Calculated properties

When AlCu2Pt (space group P4/mmm) is calculated with RPA@r²SCAN, the heat of formation is -0.49 eV per atom.